Relaxed structures from a DFT study of the etch step (*N)2Si(OH)2 + H2O(g) + H2O(g) → (*N)Si(OH)3 + *NH + H2O(g) (H2O breaking the Si-N back bond, with a second H2O as the proton's relay; once the site has reacted with 1 H2O) on amorphous Si3N4 with 4.3 NH2 and 4.3 NH per nm²

They can include metastable forms, forms that only their symmetry keeps from distorting, and reference structures, such as a clean host or a free molecule. Many lattices were held, and may come from another functional. Learned potentials proposed many of the starting structures, and made any amorphous part.

A slab (33 H, 45 N, 4 O and 31 Si atoms), relaxed in r2SCAN+rVV10 with the first 39 atoms held:
113
Lattice="10.7284 0 0 0.5929 10.8538 0 0 0 27.5" pbc="T T F"
H 2.188 4.547 6
H 5.754 2.33 6.18
H 10.494 4.261 6.169
H 3.997 7.335 6.398
H 6.981 8.052 6.417
H 3.483 2.948 6.589
H 6.258 10.457 6.727
H 5.228 4.859 6.786
Si 1.007 4.577 6.898
H 1.956 8.568 7.009
H 10.335 1.802 7.178
N 3.734 6.919 7.282
Si 5.192 1.868 7.478
N 3.711 2.662 7.536
N 8.811 6.255 7.483
H 2.967 10.382 7.474
N 5.474 0.144 7.553
H 8.732 0.884 7.605
H 11.187 8.916 7.608
N 0.959 6.191 7.706
Si 7.428 7.49 7.714
N 8.138 0.096 7.828
Si 4.791 5.75 7.882
Si 2.231 7.385 7.867
N 10.335 8.554 8.019
N 1.193 3.546 8.275
Si 10.277 6.88 8.401
N 3.258 10.443 8.433
Si 10.619 2.415 8.501
N 6.178 6.616 8.522
Si 6.697 0.455 8.707
N 6.376 2.136 8.839
Si 2.889 3.427 8.774
Si 9.291 9.658 8.783
Si 8.696 4.95 8.914
N 7.897 8.588 8.904
N 9.094 3.269 8.985
N 3.942 4.813 9.137
N 2.371 7.853 9.543
Si 2.253 0.783 9.635
N 0.537 1.141 9.562
Si 3.502 9.251 9.62
Si 7.462 3.051 9.829
N 9.807 5.978 9.793
N 7.274 4.753 9.868
N 3.052 2.263 10.001
N 5.001 8.614 9.97
Si 6.662 8.916 10.052
Si 6.444 6.205 10.207
N 9.661 10.433 10.303
N 7.119 10.536 10.345
Si 3.924 5.087 10.834
N 3.448 10.544 10.83
Si 10.48 0.308 10.875
Si 1.994 7.062 11.132
N 7.103 7.567 11.081
N 5.033 6.275 11.241
N 2.309 5.324 11.35
N 7.678 2.577 11.47
Si 10.08 5.792 11.451
Si 8.443 10.343 11.524
Si 3.672 2.433 11.597
N 4.649 3.781 11.584
Si 4.723 7.926 11.58
N 1.005 9.831 11.717
N 10.525 4.143 11.806
N 0.411 7.124 11.773
N 10.11 1.407 12.113
N 3.074 8.022 12.137
N 4.795 1.269 12.163
Si 9.308 2.893 12.245
Si 4.542 10.659 12.188
Si 1.431 4.15 12.435
N 8.999 8.89 12.437
H 5.091 3.99 12.478
N 8.785 6.05 12.543
Si 7.96 7.522 12.545
Si 10.698 8.649 12.473
N 5.434 9.232 12.465
Si 6.447 1.814 12.553
N 2.277 2.609 12.638
Si 2.247 9.439 12.844
N 7.35 0.402 12.876
H 10.474 1.137 13.021
H 8.64 5.345 13.26
H 5.911 9.083 13.348
N 3.304 10.691 13.456
H 7.999 10.791 13.769
N 6.149 2.844 13.879
N 9.033 3.285 13.914
N 0.97 8.879 13.919
Si 2.25 1.461 13.96
N 7.037 7.6 14.047
N 1.31 4.683 14.072
H 0.916 5.599 14.245
H 6.453 6.778 14.189
H 6.867 3.421 14.29
H 9.913 3.576 14.341
H 8.652 2.533 14.48
H 5.339 2.673 14.465
H 1.127 8.15 14.605
O 0.771 1.269 14.666
H 2.11 4.524 14.672
H 0.531 0.337 14.797
H 7.666 7.655 14.843
H 4.169 9.689 14.864
O 3.322 2.054 15.034
H 5.325 8.736 15.273
O 4.556 9.203 15.627
H 3.467 1.54 15.867
H 4.577 10.525 16.755
O 3.855 0.544 17.193
H 3.144 0.412 17.826

A slab (31 H, 45 N, 3 O and 31 Si atoms), relaxed in r2SCAN+rVV10 with the first 39 atoms held:
110
Lattice="10.7284 0 0 0.5929 10.8538 0 0 0 27.5" pbc="T T F"
H 2.188 4.547 6
H 5.754 2.33 6.18
H 10.494 4.261 6.169
H 3.997 7.335 6.398
H 6.981 8.052 6.417
H 3.483 2.948 6.589
H 6.258 10.457 6.727
H 5.228 4.859 6.786
Si 1.007 4.577 6.898
H 1.956 8.568 7.009
H 10.335 1.802 7.178
N 3.734 6.919 7.282
Si 5.192 1.868 7.478
N 3.711 2.662 7.536
N 8.811 6.255 7.483
H 2.967 10.382 7.474
N 5.474 0.144 7.553
H 8.732 0.884 7.605
H 11.187 8.916 7.608
N 0.959 6.191 7.706
Si 7.428 7.49 7.714
N 8.138 0.096 7.828
Si 4.791 5.75 7.882
Si 2.231 7.385 7.867
N 10.335 8.554 8.019
N 1.193 3.546 8.275
Si 10.277 6.88 8.401
N 3.258 10.443 8.433
Si 10.619 2.415 8.501
N 6.178 6.616 8.522
Si 6.697 0.455 8.707
N 6.376 2.136 8.839
Si 2.889 3.427 8.774
Si 9.291 9.658 8.783
Si 8.696 4.95 8.914
N 7.897 8.588 8.904
N 9.094 3.269 8.985
N 3.942 4.813 9.137
N 2.371 7.853 9.543
Si 2.256 0.783 9.638
N 0.536 1.148 9.589
Si 3.49 9.26 9.639
Si 7.469 3.046 9.832
N 9.796 5.98 9.781
N 7.272 4.746 9.865
N 3.081 2.244 9.987
N 4.992 8.636 10.001
Si 6.66 8.906 10.052
Si 6.446 6.202 10.208
N 9.663 10.442 10.318
N 7.112 10.531 10.345
Si 3.918 5.097 10.827
Si 10.498 0.288 10.904
N 3.403 10.55 10.864
Si 1.965 7.074 11.099
N 7.108 7.561 11.067
N 5.033 6.273 11.23
N 2.287 5.362 11.272
Si 10.021 5.797 11.436
N 7.694 2.56 11.476
Si 8.425 10.333 11.52
Si 3.651 2.435 11.606
N 4.608 3.794 11.619
Si 4.717 7.917 11.598
N 10.492 4.159 11.784
N 11.104 7.111 11.751
N 0.972 9.795 11.768
N 3.052 7.975 12.129
N 4.749 1.257 12.212
N 10.238 1.429 12.168
Si 9.33 2.891 12.26
Si 4.482 10.639 12.253
Si 1.406 4.287 12.375
N 8.952 8.884 12.443
H 1.49 2.043 12.51
H 5.08 4.007 12.496
N 8.718 6.027 12.515
Si 10.644 8.612 12.483
N 5.435 9.216 12.505
Si 6.433 1.805 12.555
N 2.222 2.765 12.55
Si 7.907 7.511 12.571
N 7.399 0.43 12.883
Si 2.214 9.33 12.882
H 10.204 0.957 13.068
H 8.681 5.378 13.294
H 5.532 9.019 13.499
N 3.28 10.505 13.52
H 7.892 10.733 13.725
N 6.142 2.85 13.877
N 9.058 3.263 13.934
N 0.916 8.763 13.941
N 1.284 4.877 13.996
H 0.951 5.826 14.116
N 7.026 7.495 14.053
H 2.75 2.399 14.258
H 6.889 3.391 14.29
H 9.914 3.625 14.354
H 8.706 2.512 14.517
H 5.386 2.624 14.512
H 6.849 6.603 14.493
H 2.067 4.71 14.616
H 1.051 8 14.594
H 7.211 8.199 14.752
Si 2.508 0.386 15.055
O 3.064 1.915 15.063
H 1.062 10.413 15.141
O 0.919 0.369 15.453
O 4.012 10.378 16.116
H 3.958 10.654 17.034

A slab (31 H, 45 N, 3 O and 31 Si atoms), relaxed in r2SCAN+rVV10 with the first 39 atoms held:
110
Lattice="10.7284 0 0 0.5929 10.8538 0 0 0 27.5" pbc="T T F"
H 2.188 4.547 6
H 5.754 2.33 6.18
H 10.494 4.261 6.169
H 3.997 7.335 6.398
H 6.981 8.052 6.417
H 3.483 2.948 6.589
H 6.258 10.457 6.727
H 5.228 4.859 6.786
Si 1.007 4.577 6.898
H 1.956 8.568 7.009
H 10.335 1.802 7.178
N 3.734 6.919 7.282
Si 5.192 1.868 7.478
N 3.711 2.662 7.536
N 8.811 6.255 7.483
H 2.967 10.382 7.474
N 5.474 0.144 7.553
H 8.732 0.884 7.605
H 11.187 8.916 7.608
N 0.959 6.191 7.706
Si 7.428 7.49 7.714
N 8.138 0.096 7.828
Si 4.791 5.75 7.882
Si 2.231 7.385 7.867
N 10.335 8.554 8.019
N 1.193 3.546 8.275
Si 10.277 6.88 8.401
N 3.258 10.443 8.433
Si 10.619 2.415 8.501
N 6.178 6.616 8.522
Si 6.697 0.455 8.707
N 6.376 2.136 8.839
Si 2.889 3.427 8.774
Si 9.291 9.658 8.783
Si 8.696 4.95 8.914
N 7.897 8.588 8.904
N 9.094 3.269 8.985
N 3.942 4.813 9.137
N 2.371 7.853 9.543
Si 2.258 0.787 9.632
N 0.541 1.154 9.593
Si 3.487 9.258 9.64
Si 7.467 3.047 9.831
N 9.793 5.98 9.783
N 7.271 4.746 9.866
N 3.081 2.251 9.991
N 4.99 8.639 10.012
Si 6.659 8.903 10.051
Si 6.443 6.202 10.208
N 9.672 10.447 10.312
N 7.114 10.529 10.343
Si 3.91 5.102 10.824
Si 10.507 0.286 10.908
N 3.404 10.556 10.852
Si 1.965 7.088 11.111
N 7.108 7.558 11.063
N 5.029 6.271 11.228
N 2.284 5.369 11.277
Si 10.018 5.809 11.442
N 7.681 2.565 11.48
Si 8.435 10.327 11.51
Si 3.642 2.436 11.612
N 4.6 3.798 11.634
Si 4.713 7.913 11.61
N 11.103 7.118 11.748
N 10.486 4.164 11.791
N 0.989 9.8 11.774
N 3.052 7.992 12.145
N 4.746 1.254 12.199
N 10.232 1.433 12.17
Si 4.491 10.625 12.213
Si 9.323 2.896 12.257
Si 1.402 4.293 12.381
N 8.956 8.882 12.418
H 1.473 2.041 12.492
H 5.064 4.064 12.492
N 8.725 6.044 12.533
Si 10.649 8.617 12.493
N 5.452 9.209 12.507
Si 6.43 1.784 12.551
N 2.21 2.758 12.558
Si 7.898 7.521 12.572
N 7.409 0.424 12.874
Si 2.204 9.349 12.94
H 10.13 0.931 13.048
H 8.651 5.357 13.276
H 5.476 9.076 13.513
N 3.314 10.513 13.523
H 7.879 10.713 13.705
N 9.022 3.276 13.924
N 0.9 8.779 13.939
N 6.146 2.692 13.984
N 1.296 4.893 14
N 7.005 7.463 14.049
H 1.026 5.864 14.106
H 2.654 2.312 14.25
H 5.201 2.814 14.328
H 6.788 3.405 14.302
H 9.865 3.645 14.365
H 8.629 2.548 14.51
H 2.076 4.692 14.613
H 7.196 6.665 14.639
H 6.912 8.286 14.627
H 0.979 8.146 14.721
Si 3.182 0.298 15.036
O 3.034 1.922 15.081
H 5.353 0.75 15.184
O 5.377 10.83 15.301
O 2.893 10.382 16.17
H 3 10.678 17.077

A slab (31 H, 45 N, 3 O and 31 Si atoms), relaxed in r2SCAN+rVV10 with the first 39 atoms held:
110
Lattice="10.7284 0 0 0.5929 10.8538 0 0 0 27.5" pbc="T T F"
H 2.188 4.547 6
H 5.754 2.33 6.18
H 10.494 4.261 6.169
H 3.997 7.335 6.398
H 6.981 8.052 6.417
H 3.483 2.948 6.589
H 6.258 10.457 6.727
H 5.228 4.859 6.786
Si 1.007 4.577 6.898
H 1.956 8.568 7.009
H 10.335 1.802 7.178
N 3.734 6.919 7.282
Si 5.192 1.868 7.478
N 3.711 2.662 7.536
N 8.811 6.255 7.483
H 2.967 10.382 7.474
N 5.474 0.144 7.553
H 8.732 0.884 7.605
H 11.187 8.916 7.608
N 0.959 6.191 7.706
Si 7.428 7.49 7.714
N 8.138 0.096 7.828
Si 4.791 5.75 7.882
Si 2.231 7.385 7.867
N 10.335 8.554 8.019
N 1.193 3.546 8.275
Si 10.277 6.88 8.401
N 3.258 10.443 8.433
Si 10.619 2.415 8.501
N 6.178 6.616 8.522
Si 6.697 0.455 8.707
N 6.376 2.136 8.839
Si 2.889 3.427 8.774
Si 9.291 9.658 8.783
Si 8.696 4.95 8.914
N 7.897 8.588 8.904
N 9.094 3.269 8.985
N 3.942 4.813 9.137
N 2.371 7.853 9.543
Si 2.256 0.782 9.638
N 0.538 1.147 9.589
Si 3.49 9.261 9.638
Si 7.471 3.045 9.83
N 9.798 5.974 9.779
N 7.273 4.746 9.87
N 3.082 2.244 9.983
N 4.99 8.63 9.987
Si 6.657 8.911 10.054
Si 6.446 6.203 10.207
N 9.67 10.437 10.318
N 7.119 10.533 10.343
Si 3.927 5.098 10.827
Si 10.507 0.277 10.907
N 3.41 10.554 10.862
Si 1.97 7.079 11.103
N 7.108 7.562 11.069
N 5.036 6.278 11.239
N 2.301 5.363 11.29
Si 10.033 5.791 11.432
N 7.704 2.553 11.472
Si 8.435 10.328 11.52
Si 3.672 2.435 11.589
N 4.633 3.791 11.601
Si 4.709 7.927 11.59
N 11.107 7.105 11.738
N 10.501 4.15 11.784
N 0.983 9.785 11.768
N 3.055 7.983 12.134
N 4.757 1.256 12.206
N 10.246 1.417 12.17
Si 9.341 2.875 12.252
Si 4.475 10.644 12.26
Si 1.415 4.278 12.371
N 8.965 8.878 12.443
H 1.54 2.037 12.546
H 5.099 3.995 12.483
N 8.741 6.034 12.521
Si 10.656 8.602 12.489
N 5.428 9.228 12.482
Si 6.442 1.796 12.551
N 2.26 2.771 12.558
Si 7.92 7.513 12.559
N 7.401 0.42 12.883
Si 2.202 9.327 12.915
H 10.247 0.95 13.074
H 8.632 5.357 13.267
H 5.687 9.025 13.446
N 3.266 10.524 13.533
H 7.905 10.725 13.727
N 6.159 2.857 13.867
N 9.068 3.258 13.927
N 0.916 8.738 13.932
N 1.263 4.841 14.011
N 7.025 7.563 14.044
H 0.842 5.758 14.117
H 3.143 2.425 14.266
H 6.927 3.384 14.259
H 9.891 3.696 14.338
H 6.542 6.718 14.325
H 8.742 2.51 14.529
H 5.457 2.581 14.545
H 2.111 4.814 14.568
H 1.03 8.035 14.648
H 7.518 7.945 14.841
Si 2.412 0.541 14.976
O 3.383 1.861 15.036
H 0.758 2.012 15.01
O 0.848 1.057 15.106
O 3.328 10.396 16.224
H 2.974 10.666 17.075

A slab (31 H, 45 N, 3 O and 31 Si atoms), relaxed in r2SCAN+rVV10 with the first 39 atoms held:
110
Lattice="10.7284 0 0 0.5929 10.8538 0 0 0 27.5" pbc="T T F"
H 2.188 4.547 6
H 5.754 2.33 6.18
H 10.494 4.261 6.169
H 3.997 7.335 6.398
H 6.981 8.052 6.417
H 3.483 2.948 6.589
H 6.258 10.457 6.727
H 5.228 4.859 6.786
Si 1.007 4.577 6.898
H 1.956 8.568 7.009
H 10.335 1.802 7.178
N 3.734 6.919 7.282
Si 5.192 1.868 7.478
N 3.711 2.662 7.536
N 8.811 6.255 7.483
H 2.967 10.382 7.474
N 5.474 0.144 7.553
H 8.732 0.884 7.605
H 11.187 8.916 7.608
N 0.959 6.191 7.706
Si 7.428 7.49 7.714
N 8.138 0.096 7.828
Si 4.791 5.75 7.882
Si 2.231 7.385 7.867
N 10.335 8.554 8.019
N 1.193 3.546 8.275
Si 10.277 6.88 8.401
N 3.258 10.443 8.433
Si 10.619 2.415 8.501
N 6.178 6.616 8.522
Si 6.697 0.455 8.707
N 6.376 2.136 8.839
Si 2.889 3.427 8.774
Si 9.291 9.658 8.783
Si 8.696 4.95 8.914
N 7.897 8.588 8.904
N 9.094 3.269 8.985
N 3.942 4.813 9.137
N 2.371 7.853 9.543
Si 2.256 0.783 9.637
N 0.537 1.149 9.588
Si 3.488 9.26 9.642
Si 7.468 3.047 9.832
N 9.793 5.982 9.783
N 7.272 4.747 9.866
N 3.081 2.244 9.987
N 4.992 8.643 10.015
Si 6.66 8.905 10.048
Si 6.442 6.202 10.209
N 9.662 10.448 10.315
N 7.11 10.53 10.345
Si 3.916 5.095 10.827
Si 10.497 0.291 10.903
N 3.4 10.551 10.864
Si 1.966 7.073 11.1
N 7.099 7.564 11.068
N 5.029 6.272 11.227
N 2.285 5.361 11.272
Si 10.018 5.802 11.44
N 7.691 2.561 11.477
Si 8.426 10.334 11.517
Si 3.65 2.434 11.607
N 4.608 3.792 11.62
Si 4.722 7.913 11.607
N 11.105 7.112 11.75
N 10.487 4.162 11.786
N 0.97 9.796 11.765
N 3.052 7.976 12.13
N 4.749 1.253 12.207
N 10.238 1.431 12.168
Si 4.481 10.637 12.25
Si 9.327 2.892 12.259
Si 1.403 4.287 12.376
N 8.949 8.882 12.429
H 1.491 2.042 12.513
H 5.076 4.01 12.497
N 8.724 6.04 12.527
Si 10.64 8.612 12.479
N 5.428 9.207 12.539
Si 6.432 1.802 12.557
N 2.222 2.765 12.552
Si 7.895 7.515 12.574
N 7.4 0.429 12.881
Si 2.209 9.331 12.88
H 10.197 0.956 13.066
H 8.654 5.359 13.277
H 5.406 9.026 13.54
N 3.276 10.504 13.517
H 7.892 10.73 13.721
N 6.136 2.838 13.882
N 9.05 3.268 13.931
N 0.912 8.763 13.938
N 1.281 4.877 13.996
N 7.002 7.446 14.047
H 0.933 5.819 14.119
H 2.749 2.395 14.265
H 6.865 3.403 14.292
H 9.907 3.622 14.357
H 8.681 2.525 14.513
H 5.365 2.625 14.504
H 2.072 4.723 14.61
H 7.101 6.6 14.591
H 1.046 7.998 14.589
H 6.958 8.241 14.667
Si 2.538 0.374 15.061
O 3.077 1.91 15.063
H 1.097 10.388 15.175
O 0.964 0.331 15.504
O 4.091 10.372 16.083
H 4.123 10.681 16.991

A slab (31 H, 45 N, 3 O and 31 Si atoms), relaxed in r2SCAN+rVV10 with the first 39 atoms held:
110
Lattice="10.7284 0 0 0.5929 10.8538 0 0 0 27.5" pbc="T T F"
H 2.188 4.547 6
H 5.754 2.33 6.18
H 10.494 4.261 6.169
H 3.997 7.335 6.398
H 6.981 8.052 6.417
H 3.483 2.948 6.589
H 6.258 10.457 6.727
H 5.228 4.859 6.786
Si 1.007 4.577 6.898
H 1.956 8.568 7.009
H 10.335 1.802 7.178
N 3.734 6.919 7.282
Si 5.192 1.868 7.478
N 3.711 2.662 7.536
N 8.811 6.255 7.483
H 2.967 10.382 7.474
N 5.474 0.144 7.553
H 8.732 0.884 7.605
H 11.187 8.916 7.608
N 0.959 6.191 7.706
Si 7.428 7.49 7.714
N 8.138 0.096 7.828
Si 4.791 5.75 7.882
Si 2.231 7.385 7.867
N 10.335 8.554 8.019
N 1.193 3.546 8.275
Si 10.277 6.88 8.401
N 3.258 10.443 8.433
Si 10.619 2.415 8.501
N 6.178 6.616 8.522
Si 6.697 0.455 8.707
N 6.376 2.136 8.839
Si 2.889 3.427 8.774
Si 9.291 9.658 8.783
Si 8.696 4.95 8.914
N 7.897 8.588 8.904
N 9.094 3.269 8.985
N 3.942 4.813 9.137
N 2.371 7.853 9.543
Si 2.256 0.783 9.638
N 0.537 1.148 9.588
Si 3.49 9.26 9.64
Si 7.469 3.046 9.832
N 9.795 5.981 9.782
N 7.272 4.746 9.865
N 3.081 2.244 9.987
N 4.992 8.638 10.006
Si 6.66 8.906 10.051
Si 6.445 6.202 10.208
N 9.663 10.444 10.317
N 7.112 10.53 10.345
Si 3.918 5.097 10.827
Si 10.498 0.289 10.904
N 3.403 10.55 10.863
Si 1.965 7.073 11.1
N 7.107 7.562 11.067
N 5.032 6.273 11.23
N 2.287 5.362 11.272
Si 10.019 5.798 11.437
N 7.693 2.56 11.476
Si 8.426 10.333 11.519
Si 3.652 2.435 11.606
N 4.609 3.793 11.619
Si 4.719 7.917 11.601
N 10.491 4.16 11.786
N 11.104 7.111 11.751
N 0.972 9.795 11.767
N 3.052 7.976 12.13
N 4.75 1.256 12.21
N 10.239 1.43 12.167
Si 9.329 2.891 12.26
Si 4.482 10.639 12.252
Si 1.405 4.288 12.376
N 8.951 8.884 12.44
H 1.493 2.042 12.511
H 5.081 4.007 12.495
N 8.717 6.029 12.516
Si 10.643 8.612 12.482
N 5.433 9.214 12.515
Si 6.433 1.804 12.556
N 2.223 2.765 12.551
Si 7.904 7.512 12.572
N 7.399 0.429 12.882
Si 2.212 9.33 12.882
H 10.206 0.958 13.067
H 8.678 5.377 13.293
H 5.499 9.024 13.512
N 3.278 10.504 13.52
H 7.894 10.732 13.724
N 6.14 2.848 13.878
N 9.057 3.261 13.934
N 0.915 8.763 13.94
N 1.285 4.878 13.996
H 0.945 5.823 14.119
N 7.023 7.482 14.053
H 2.753 2.396 14.258
H 6.883 3.394 14.29
H 9.914 3.62 14.356
H 8.7 2.511 14.516
H 5.377 2.628 14.508
H 6.907 6.594 14.518
H 2.071 4.716 14.613
H 1.051 8 14.593
H 7.142 8.218 14.733
Si 2.517 0.382 15.057
O 3.072 1.912 15.061
H 1.072 10.407 15.155
O 0.932 0.361 15.468
O 4.032 10.374 16.109
H 4.016 10.668 17.023

A slab (31 H, 45 N, 3 O and 31 Si atoms), relaxed in r2SCAN+rVV10 with the first 39 atoms held:
110
Lattice="10.7284 0 0 0.5929 10.8538 0 0 0 27.5" pbc="T T F"
H 2.188 4.547 6
H 5.754 2.33 6.18
H 10.494 4.26 6.169
H 3.997 7.335 6.398
H 6.981 8.052 6.418
H 3.483 2.948 6.589
H 6.258 10.457 6.727
H 5.228 4.858 6.786
Si 1.007 4.578 6.898
H 1.956 8.568 7.009
H 10.335 1.802 7.178
N 3.734 6.919 7.282
Si 5.192 1.868 7.478
N 3.711 2.662 7.536
N 8.811 6.255 7.483
H 2.967 10.382 7.474
N 5.474 0.144 7.553
H 8.732 0.884 7.606
H 11.187 8.916 7.608
N 0.959 6.191 7.706
Si 7.428 7.49 7.714
N 8.138 0.096 7.828
Si 4.791 5.75 7.882
Si 2.231 7.385 7.867
N 10.335 8.554 8.019
N 1.193 3.546 8.276
Si 10.277 6.88 8.401
N 3.258 10.443 8.433
Si 10.619 2.415 8.501
N 6.178 6.616 8.522
Si 6.696 0.455 8.708
N 6.376 2.136 8.84
Si 2.89 3.427 8.774
Si 9.291 9.658 8.783
Si 8.696 4.95 8.914
N 7.897 8.588 8.904
N 9.094 3.269 8.985
N 3.942 4.813 9.137
N 2.371 7.853 9.543
Si 2.256 0.784 9.637
N 0.537 1.15 9.589
Si 3.489 9.26 9.641
Si 7.468 3.047 9.832
N 9.794 5.982 9.783
N 7.272 4.747 9.865
N 3.08 2.245 9.988
N 4.992 8.643 10.015
Si 6.66 8.905 10.048
Si 6.443 6.202 10.208
N 9.662 10.448 10.315
N 7.11 10.529 10.346
Si 3.917 5.095 10.827
Si 10.497 0.291 10.903
N 3.401 10.55 10.862
Si 1.966 7.073 11.101
N 7.101 7.564 11.068
N 5.03 6.272 11.226
N 2.286 5.361 11.273
Si 10.019 5.801 11.44
N 7.692 2.562 11.477
Si 8.426 10.333 11.518
Si 3.651 2.434 11.608
N 4.609 3.792 11.619
Si 4.723 7.913 11.607
N 10.489 4.161 11.786
N 11.105 7.112 11.751
N 0.97 9.796 11.764
N 3.053 7.976 12.13
N 4.751 1.253 12.206
N 10.238 1.431 12.168
Si 4.483 10.636 12.246
Si 9.328 2.893 12.259
Si 1.404 4.286 12.377
N 8.949 8.882 12.431
H 1.495 2.04 12.521
H 5.078 4.009 12.496
N 8.722 6.037 12.524
Si 10.641 8.612 12.48
N 5.431 9.208 12.537
Si 6.433 1.802 12.556
N 2.224 2.765 12.555
Si 7.896 7.514 12.574
N 7.402 0.429 12.881
Si 2.21 9.332 12.879
H 10.181 0.95 13.062
H 8.658 5.36 13.278
H 5.413 9.029 13.538
N 3.277 10.507 13.512
H 7.895 10.731 13.723
N 6.137 2.84 13.881
N 9.05 3.269 13.931
N 0.914 8.765 13.938
N 1.281 4.876 13.998
N 7.004 7.444 14.047
H 0.935 5.819 14.119
H 2.76 2.387 14.279
H 6.868 3.403 14.289
H 9.907 3.624 14.357
H 8.68 2.528 14.515
H 5.37 2.624 14.507
H 2.071 4.721 14.612
H 7.073 6.588 14.578
H 1.049 7.999 14.588
H 6.96 8.232 14.675
Si 2.574 0.358 15.067
O 3.096 1.9 15.072
H 1.135 10.365 15.205
O 1.016 0.291 15.555
O 4.172 10.357 16.047
H 4.236 10.658 16.957

A slab (31 H, 45 N, 3 O and 31 Si atoms), relaxed in r2SCAN+rVV10 with the first 39 atoms held:
110
Lattice="10.7284 0 0 0.5929 10.8538 0 0 0 27.5" pbc="T T F"
H 2.188 4.547 6
H 5.754 2.33 6.18
H 10.494 4.261 6.169
H 3.997 7.335 6.398
H 6.981 8.052 6.417
H 3.483 2.948 6.589
H 6.258 10.457 6.727
H 5.228 4.859 6.786
Si 1.007 4.577 6.898
H 1.956 8.568 7.009
H 10.335 1.802 7.178
N 3.734 6.919 7.282
Si 5.192 1.868 7.478
N 3.711 2.662 7.536
N 8.811 6.255 7.483
H 2.967 10.382 7.474
N 5.474 0.144 7.553
H 8.732 0.884 7.605
H 11.187 8.916 7.608
N 0.959 6.191 7.706
Si 7.428 7.49 7.714
N 8.138 0.096 7.828
Si 4.791 5.75 7.882
Si 2.231 7.385 7.867
N 10.335 8.554 8.019
N 1.193 3.546 8.275
Si 10.277 6.88 8.401
N 3.258 10.443 8.433
Si 10.619 2.415 8.501
N 6.178 6.616 8.522
Si 6.697 0.455 8.707
N 6.376 2.136 8.839
Si 2.889 3.427 8.774
Si 9.291 9.658 8.783
Si 8.696 4.95 8.914
N 7.897 8.588 8.904
N 9.094 3.269 8.985
N 3.942 4.813 9.137
N 2.371 7.853 9.543
N 0.532 1.123 9.558
Si 3.497 9.258 9.631
Si 2.249 0.788 9.652
Si 7.476 3.041 9.829
N 9.802 5.96 9.773
N 7.278 4.744 9.876
N 4.996 8.618 9.978
N 3.003 2.298 10.068
Si 6.661 8.912 10.062
Si 6.453 6.201 10.203
N 9.665 10.439 10.314
N 7.12 10.537 10.346
Si 3.948 5.091 10.816
Si 10.507 0.267 10.893
N 3.423 10.549 10.851
Si 1.983 7.062 11.089
N 7.124 7.551 11.064
N 5.05 6.274 11.245
N 2.328 5.345 11.296
Si 10.057 5.775 11.422
N 7.723 2.525 11.461
N 4.745 3.775 11.519
Si 8.442 10.337 11.527
Si 4.71 7.925 11.583
Si 3.678 2.483 11.657
N 11.113 7.11 11.682
N 0.998 9.771 11.734
N 10.529 4.128 11.777
N 3.061 7.959 12.126
N 4.751 1.271 12.219
N 10.205 1.379 12.151
Si 9.361 2.848 12.246
Si 4.476 10.646 12.243
H 5.163 4.107 12.378
Si 1.421 4.318 12.416
Si 10.664 8.596 12.449
N 8.975 8.878 12.432
Si 6.441 1.785 12.541
N 8.795 6.044 12.545
Si 7.941 7.509 12.547
N 5.45 9.232 12.453
N 2.433 2.936 12.818
N 7.375 0.408 12.894
Si 2.198 9.307 12.887
H 10.772 1.189 12.971
H 8.604 5.323 13.233
H 5.771 9.042 13.402
N 3.238 10.518 13.461
H 7.883 10.715 13.739
N 9.08 3.217 13.928
N 0.915 8.703 13.907
N 6.226 2.737 13.979
N 1.115 5.049 13.95
H 11.019 5.631 14.016
N 7.028 7.571 14.031
H 5.414 3.335 14.079
H 6.446 6.765 14.233
H 7.049 3.264 14.265
H 9.936 3.565 14.359
H 3.489 10.593 14.437
H 8.798 2.402 14.467
Si 2.704 2.74 14.516
H 1.885 5.446 14.47
H 1.048 7.907 14.518
H 7.596 7.768 14.847
H 4.674 1.722 14.878
O 3.47 4.142 15.002
O 3.73 1.58 15.069
O 1.311 2.404 15.312
H 1.355 1.581 15.808
H 3.775 4.099 15.913
